Calculated properties

Formula & Case & Functional & Remark & Result \\
\hline
amorphous indium zinc oxide with an atomic In:Zn ratio of 2:1 & O atom (neighbours Zn at 1.92 Å (which has 4 O), Zn at 1.97 Å (4 O), Zn at 2.03 Å (4 O), In at 2.22 Å (6 O); 2.7 Å from the defect) at an O vacancy holding two H (charge 0; as two H on metals; the missing O was bonded to 2 In and 2 Zn; nearest metals In at 2.1 Å, Zn at 2.2 Å, Zn at 2.3 Å, In at 2.3 Å and Zn at 3.3 Å) & r²SCAN & not checked against measurements; a learned potential made the glass; with the core hole its sign may differ & initial-state ΔBE(O 1s) vs. the O mean in the defect-free film -0.27 eV; initial-state contribution to the O 1s binding energy shift, referenced to the same atom with no defect present -0.29 eV \\
amorphous In-Ga-Zn oxide (In:Ga:Zn = 3:1:1) & O atom (bonded to 3 In and 1 Ga; 3.42 Å from the defect) at an O vacancy holding one H (charge +1; as H on metal; the missing O was bonded to 2 In and 1 Ga; nearest metals Ga at 1.6 Å, In at 2.2 Å, In at 2.6 Å, In at 3.2 Å and In at 3.6 Å) & r²SCAN & not checked against measurements; a learned potential made the glass; without the cell's charged background, about 0.2 eV higher per unit of positive charge; with the core hole its sign may differ & initial-state ΔBE(O 1s) vs. the O mean in the defect-free film 0.33 eV; initial-state contribution to the O 1s binding energy shift, referenced to the same atom with no defect present -0.23 eV \\
amorphous In-Ga-Zn oxide (In:Ga:Zn = 2:1:1) & O atom (bonded to 2 In and 1 Ga; 3.90 Å from the defect) at interstitial H (charge -1; as a hydroxyl; nearest metals Ga at 2.4 Å, In at 2.7 Å, In at 2.7 Å, In at 2.8 Å and In at 2.8 Å) & r²SCAN & not checked against measurements; a learned potential made the glass; metals trap two of the electrons, and in HSE06 such forms are almost never as stable as charge +1; without the cell's charged background, about 0.2 eV higher per unit of positive charge; with the core hole its sign may differ & initial-state ΔBE(O 1s) vs. the O mean in the defect-free film -0.14 eV; initial-state contribution to the O 1s binding energy shift, referenced to the same atom with no defect present -0.06 eV \\
a-In–Ga–Zn–O with cation ratio In:Ga:Zn = 4:2:3 & O atom (bonded to 1 In and 2 Zn; 3.11 Å from the defect) at interstitial H (charge -1; as H on metal; nearest metals In at 1.9 Å, In at 1.9 Å, Zn at 3.5 Å, Zn at 3.5 Å and In at 3.6 Å) & r²SCAN & not checked against measurements; a learned potential made the glass; usually not the lowest form at this charge; includes a lasting rearrangement of the glass; without the cell's charged background, about 0.2 eV higher per unit of positive charge; with the core hole its sign may differ & initial-state ΔBE(O 1s) vs. the O mean in the defect-free film -0.29 eV; initial-state contribution to the O 1s binding energy shift, referenced to the same atom with no defect present 0.16 eV \\
a-In–Ga–Zn–O with cation ratio In:Ga:Zn = 10:1:1 & O atom (bonded to 3 In; 2.74 Å from the defect) at an O vacancy holding one H (charge +1; as H on metal; the missing O was bonded to 3 In; nearest metals In at 2.0 Å, In at 2.3 Å, In at 2.4 Å, In at 3.1 Å and In at 3.6 Å) & r²SCAN & not checked against measurements; a learned potential made the glass; without the cell's charged background, about 0.2 eV higher per unit of positive charge; with the core hole its sign may differ & initial-state ΔBE(O 1s) vs. the O mean in the defect-free film 0.66 eV; initial-state contribution to the O 1s binding energy shift, referenced to the same atom with no defect present 0.14 eV \\
reduced-density amorphous InGaZnO₄ (ρ = 5.53 g cm⁻³) & O atom (neighbours In at 2.09 Å (which has 5 O), In at 2.14 Å (4 O), In at 2.21 Å (5 O), In at 2.21 Å (6 O)), sample 7, generated by quenching, no defect introduced & r²SCAN & not checked against measurements; a learned potential made the glass & initial-state ΔBE(O 1s) vs. the O mean in the defect-free film 0.08 eV \\
amorphous indium gallium oxide with an atomic In:Ga ratio of 3:1 & O atom (bonded to 3 Ga; 3.02 Å from the defect) at an O vacancy (charge 0; the missing O was bonded to 1 In and 2 Ga; nearest metals Ga at 1.5 Å, In at 1.9 Å, Ga at 2.4 Å, Ga at 2.7 Å and Ga at 3.5 Å) & r²SCAN & not checked against measurements; a learned potential made the glass; with the core hole its sign may differ & initial-state ΔBE(O 1s) vs. the O mean in the defect-free film 0.36 eV; initial-state contribution to the O 1s binding energy shift, referenced to the same atom with no defect present 0.06 eV \\
amorphous gallium zinc oxide with an atomic Ga:Zn ratio of 1:1 & O atom (bonded to 2 Ga and 1 Zn; 2.89 Å from the defect) at an O vacancy (charge 0; the missing O was bonded to 2 Ga and 1 Zn; nearest metals Zn at 1.6 Å, Ga at 1.6 Å, Ga at 2.7 Å, Zn at 3.7 Å and Ga at 3.7 Å) & r²SCAN & not checked against measurements; a learned potential made the glass; with the core hole its sign may differ & initial-state ΔBE(O 1s) vs. the O mean in the defect-free film 0.35 eV; initial-state contribution to the O 1s binding energy shift, referenced to the same atom with no defect present 0.20 eV \\
a-In–Ga–Zn–O with cation ratio In:Ga:Zn = 3:2:1 & O atom (bonded to 1 In, 1 Ga and 1 Zn; 2.90 Å from the defect) at an O vacancy (charge 0; the missing O was bonded to 2 In and 2 Ga; nearest metals In at 2.1 Å, In at 2.1 Å, Ga at 2.1 Å, Ga at 2.4 Å and In at 3.5 Å) & r²SCAN & not checked against measurements; a learned potential made the glass; with the core hole its sign may differ & initial-state ΔBE(O 1s) vs. the O mean in the defect-free film -0.18 eV; initial-state contribution to the O 1s binding energy shift, referenced to the same atom with no defect present 0.07 eV \\
a-In–Ga–Zn–O with cation ratio In:Ga:Zn = 1:3:2 & O atom (bonded to 2 Ga and 1 Zn; 3.84 Å from the defect) at an O vacancy holding one H (charge -1; as H on metal; the missing O was bonded to 3 Ga; nearest metals Ga at 1.4 Å, In at 2.1 Å, Zn at 2.4 Å, Ga at 3.3 Å and Ga at 3.4 Å) & r²SCAN & not checked against measurements; a learned potential made the glass; metals trap two of the electrons, and in HSE06 such forms are almost never as stable as charge +1; without the cell's charged background, about 0.2 eV higher per unit of positive charge; with the core hole its sign may differ & initial-state ΔBE(O 1s) vs. the O mean in the defect-free film 0.62 eV; initial-state contribution to the O 1s binding energy shift, referenced to the same atom with no defect present -0.01 eV \\
amorphous In-Ga-Zn oxide (In:Ga:Zn = 2:1:2) & O atom (bonded to 2 Ga and 2 Zn; 2.77 Å from the defect) at an O vacancy (charge 0; the missing O was bonded to 1 In and 2 Ga; nearest metals Ga at 1.6 Å, Ga at 1.6 Å, In at 2.7 Å, Ga at 3.2 Å and Zn at 3.3 Å) & r²SCAN & not checked against measurements; a learned potential made the glass; with the core hole its sign may differ & initial-state ΔBE(O 1s) vs. the O mean in the defect-free film -0.02 eV; initial-state contribution to the O 1s binding energy shift, referenced to the same atom with no defect present -0.18 eV \\
amorphous In-Ga-Zn oxide (In:Ga:Zn = 5:1:6) & O atom (bonded to 2 In and 1 Zn; 2.86 Å from the defect) at interstitial H (charge -1; as a hydroxyl; nearest metals In at 2.6 Å, Zn at 2.6 Å, In at 2.7 Å, Zn at 2.7 Å and In at 2.8 Å) & r²SCAN & not checked against measurements; a learned potential made the glass; the structure isn't a minimum in HSE06; it may ionize in a larger cell; metals trap two of the electrons, and in HSE06 such forms are almost never as stable as charge +1; without the cell's charged background, about 0.2 eV higher per unit of positive charge; with the core hole its sign may differ & initial-state ΔBE(O 1s) vs. the O mean in the defect-free film -0.38 eV; initial-state contribution to the O 1s binding energy shift, referenced to the same atom with no defect present -0.14 eV \\
a-In–Ga–Zn–O with cation ratio In:Ga:Zn = 2:2:1 & O atom (bonded to 2 Ga and 1 Zn; 3.31 Å from the defect) at interstitial H (charge -1; as a hydroxyl; nearest metals In at 2.5 Å, Zn at 2.5 Å, In at 2.9 Å, Zn at 3.0 Å and In at 3.2 Å) & r²SCAN & not checked against measurements; a learned potential made the glass; metals trap two of the electrons, and in HSE06 such forms are almost never as stable as charge +1; includes a lasting rearrangement of the glass; without the cell's charged background, about 0.2 eV higher per unit of positive charge; with the core hole its sign may differ & initial-state ΔBE(O 1s) vs. the O mean in the defect-free film -0.05 eV; initial-state contribution to the O 1s binding energy shift, referenced to the same atom with no defect present -0.17 eV \\
amorphous In-Ga-Zn oxide (In:Ga:Zn = 3:1:2) & O atom (bonded to 1 In, 1 Ga and 1 Zn; 3.42 Å from the defect) at an O vacancy holding two H (charge +2; as one H on metal and a hydroxyl; the missing O was bonded to 2 In and 1 Ga; nearest metals In at 2.1 Å, In at 2.4 Å, Ga at 2.4 Å, Ga at 3.2 Å and Zn at 3.5 Å) & r²SCAN & not checked against measurements; a learned potential made the glass; without the cell's charged background, about 0.2 eV higher per unit of positive charge; with the core hole its sign may differ & initial-state ΔBE(O 1s) vs. the O mean in the defect-free film -0.26 eV; initial-state contribution to the O 1s binding energy shift, referenced to the same atom with no defect present -0.02 eV \\
In₂O₃ in the amorphous phase & O atom (bonded to 4 In; 2.84 Å from the defect) at interstitial H (charge -1; as H on metal; nearest metals In at 1.8 Å, In at 2.0 Å, In at 2.2 Å, In at 3.0 Å and In at 3.4 Å) & r²SCAN & not checked against measurements; a learned potential made the glass; usually not the lowest form at this charge; includes a lasting rearrangement of the glass; without the cell's charged background, about 0.2 eV higher per unit of positive charge; with the core hole its sign may differ & initial-state ΔBE(O 1s) vs. the O mean in the defect-free film 0.07 eV; initial-state contribution to the O 1s binding energy shift, referenced to the same atom with no defect present 0.15 eV \\
Ga₂O₃ in the amorphous phase & O atom (bonded to 3 Ga; 3.40 Å from the defect) at an O vacancy holding one H (charge +1; as H on metal; the missing O was bonded to 3 Ga; nearest metals Ga at 1.9 Å, Ga at 2.2 Å, Ga at 2.3 Å, Ga at 3.3 Å and Ga at 3.7 Å) & r²SCAN & not checked against measurements; a learned potential made the glass; without the cell's charged background, about 0.2 eV higher per unit of positive charge; with the core hole its sign may differ & initial-state ΔBE(O 1s) vs. the O mean in the defect-free film -0.49 eV; initial-state contribution to the O 1s binding energy shift, referenced to the same atom with no defect present -0.27 eV \\
amorphous indium gallium oxide with an atomic In:Ga ratio of 1:5 & O atom (bonded to 3 Ga; 2.92 Å from the defect) at an O vacancy (charge +2; the missing O was bonded to 3 Ga; nearest metals Ga at 2.0 Å, Ga at 2.2 Å, Ga at 2.3 Å, Ga at 3.2 Å and Ga at 3.9 Å) & r²SCAN & not checked against measurements; a learned potential made the glass; without the cell's charged background, about 0.2 eV higher per unit of positive charge; with the core hole its sign may differ & initial-state ΔBE(O 1s) vs. the O mean in the defect-free film 0.11 eV; initial-state contribution to the O 1s binding energy shift, referenced to the same atom with no defect present 0.42 eV \\
amorphous indium gallium oxide with an atomic In:Ga ratio of 1:1 & O atom (bonded to 2 In and 2 Ga; 3.01 Å from the defect) at an O vacancy holding two H (charge 0; as two H on metals; the missing O was bonded to 1 In and 2 Ga; nearest metals Ga at 1.9 Å, Ga at 2.0 Å, In at 2.2 Å, In at 3.2 Å and Ga at 3.2 Å) & r²SCAN & not checked against measurements; a learned potential made the glass; with the core hole its sign may differ & initial-state ΔBE(O 1s) vs. the O mean in the defect-free film 0.06 eV; initial-state contribution to the O 1s binding energy shift, referenced to the same atom with no defect present -0.05 eV \\
amorphous In-Ga-Zn oxide (In:Ga:Zn = 4:1:1) & O atom (bonded to 1 In, 1 Ga and 1 Zn; 3.72 Å from the defect) at an O vacancy (charge +2; the missing O was bonded to 1 In, 1 Ga and 2 Zn; nearest metals In at 2.3 Å, Zn at 2.4 Å, Zn at 2.5 Å, Ga at 3.1 Å and Zn at 3.2 Å) & r²SCAN & not checked against measurements; a learned potential made the glass; includes a lasting rearrangement of the glass; without the cell's charged background, about 0.2 eV higher per unit of positive charge; with the core hole its sign may differ & initial-state ΔBE(O 1s) vs. the O mean in the defect-free film -0.06 eV; initial-state contribution to the O 1s binding energy shift, referenced to the same atom with no defect present 0.01 eV \\
amorphous indium zinc oxide with an atomic In:Zn ratio of 1:1 & O atom (bonded to 3 In and 1 Zn; 2.74 Å from the defect) at interstitial H (charge +1; as a hydroxyl; nearest metals Zn at 2.2 Å, Zn at 2.4 Å, Zn at 2.5 Å, In at 2.6 Å and In at 2.7 Å) & r²SCAN & not checked against measurements; a learned potential made the glass; includes a lasting rearrangement of the glass; without the cell's charged background, about 0.2 eV higher per unit of positive charge; with the core hole its sign may differ & initial-state ΔBE(O 1s) vs. the O mean in the defect-free film 0.45 eV; initial-state contribution to the O 1s binding energy shift, referenced to the same atom with no defect present 0.04 eV \\
a-HfO₂-coated a-In₃GaZn₂O₈ & model's only O atom bonded to two Hf, one In and one Zn in the amorphous In3GaZn2O8 in a stack & PBEsol on HSE06 geometries & atoms' shifts narrowly missed their lab check; one small model of the interface & O 1s binding energy shift in the initial-state approximation, relative to the average binding energy in the interior of the amorphous In₃GaZn₂O₈ 0.00 eV \\
amorphous In-Ga-Zn oxide (In:Ga:Zn = 2:3:1) & O atom (bonded to 3 In; 3.28 Å from the defect) at an O vacancy holding one H (charge +1; as H on metal; the missing O was bonded to 1 In and 2 Ga; nearest metals Ga at 1.7 Å, In at 2.0 Å, Ga at 2.8 Å, Ga at 2.9 Å and Ga at 3.3 Å) & r²SCAN & not checked against measurements; a learned potential made the glass; without the cell's charged background, about 0.2 eV higher per unit of positive charge; with the core hole its sign may differ & initial-state ΔBE(O 1s) vs. the O mean in the defect-free film -0.52 eV; initial-state contribution to the O 1s binding energy shift, referenced to the same atom with no defect present -0.09 eV \\
amorphous gallium zinc oxide with an atomic Ga:Zn ratio of 5:1 & O atom (bonded to 4 Ga; to 3 Ga without the defect; 2.88 Å from the defect) at an O vacancy holding one H (charge -1; as H on metal; the missing O was bonded to 3 Ga; nearest metals Ga at 1.3 Å, Ga at 2.0 Å, Ga at 2.4 Å, Ga at 3.0 Å and Ga at 3.5 Å) & r²SCAN & not checked against measurements; a learned potential made the glass; metals trap two of the electrons, and in HSE06 such forms are almost never as stable as charge +1; without the cell's charged background, about 0.2 eV higher per unit of positive charge; with the core hole its sign may differ & initial-state ΔBE(O 1s) vs. the O mean in the defect-free film -0.51 eV; initial-state contribution to the O 1s binding energy shift, referenced to the same atom with no defect present -0.08 eV \\
a-In–Ga–Zn–O with cation ratio In:Ga:Zn = 1:4:1 & O atom (bonded to 1 In and 2 Ga; 2.86 Å from the defect) at interstitial H (charge -1; as a hydroxyl; nearest metals Ga at 2.4 Å, Ga at 2.5 Å, In at 2.6 Å, Ga at 2.7 Å and In at 2.9 Å) & r²SCAN & not checked against measurements; a learned potential made the glass; metals trap two of the electrons, and in HSE06 such forms are almost never as stable as charge +1; includes a lasting rearrangement of the glass; without the cell's charged background, about 0.2 eV higher per unit of positive charge; with the core hole its sign may differ & initial-state ΔBE(O 1s) vs. the O mean in the defect-free film -0.01 eV; initial-state contribution to the O 1s binding energy shift, referenced to the same atom with no defect present 0.22 eV \\
a-In–Ga–Zn–O with cation ratio In:Ga:Zn = 1:2:1 & O atom (bonded to 1 Ga and 3 Zn; 2.84 Å from the defect) at an O vacancy holding one H (charge -1; as H on metal; the missing O was bonded to 1 In, 1 Ga and 1 Zn; nearest metals In at 2.0 Å, Zn at 2.1 Å, Ga at 2.6 Å, Ga at 3.2 Å and Zn at 3.5 Å) & r²SCAN & not checked against measurements; a learned potential made the glass; metals trap two of the electrons, and in HSE06 such forms are almost never as stable as charge +1; includes a lasting rearrangement of the glass; without the cell's charged background, about 0.2 eV higher per unit of positive charge; with the core hole its sign may differ & initial-state ΔBE(O 1s) vs. the O mean in the defect-free film 0.59 eV; initial-state contribution to the O 1s binding energy shift, referenced to the same atom with no defect present 0.13 eV \\
amorphous indium gallium oxide with an atomic In:Ga ratio of 2:1 & O atom (bonded to 2 In and 1 Ga; to 3 In and 1 Ga without the defect; 2.19 Å from the defect) at interstitial H (charge -1; as a hydroxyl; nearest metals Ga at 2.4 Å, In at 2.6 Å, In at 2.6 Å, Ga at 2.8 Å and In at 2.9 Å) & r²SCAN & not checked against measurements; a learned potential made the glass; metals trap two of the electrons, and in HSE06 such forms are almost never as stable as charge +1; without the cell's charged background, about 0.2 eV higher per unit of positive charge; with the core hole its sign may differ & initial-state ΔBE(O 1s) vs. the O mean in the defect-free film 0.04 eV; initial-state contribution to the O 1s binding energy shift, referenced to the same atom with no defect present 0.19 eV \\
a-In–Ga–Zn–O with cation ratio In:Ga:Zn = 1:1:4 & O atom (bonded to 1 In, 1 Ga and 1 Zn; 2.83 Å from the defect) at an O vacancy (charge +2; the missing O was bonded to 1 In and 3 Zn; nearest metals Zn at 2.4 Å, Zn at 2.4 Å, Zn at 2.4 Å, In at 2.6 Å and Zn at 3.1 Å) & r²SCAN & not checked against measurements; a learned potential made the glass; includes a lasting rearrangement of the glass; without the cell's charged background, about 0.2 eV higher per unit of positive charge; with the core hole its sign may differ & initial-state ΔBE(O 1s) vs. the O mean in the defect-free film 0.14 eV; initial-state contribution to the O 1s binding energy shift, referenced to the same atom with no defect present 0.31 eV \\
amorphous In-Ga-Zn oxide (In:Ga:Zn = 1:3:6) & O atom (bonded to 1 Ga and 3 Zn; 3.58 Å from the defect) at an O vacancy (charge +2; the missing O was bonded to 1 In and 2 Zn; nearest metals In at 2.3 Å, Zn at 2.6 Å, Zn at 2.9 Å, Zn at 2.9 Å and Zn at 3.1 Å) & r²SCAN & not checked against measurements; a learned potential made the glass; without the cell's charged background, about 0.2 eV higher per unit of positive charge; with the core hole its sign may differ & initial-state ΔBE(O 1s) vs. the O mean in the defect-free film 0.39 eV; initial-state contribution to the O 1s binding energy shift, referenced to the same atom with no defect present 0.00 eV \\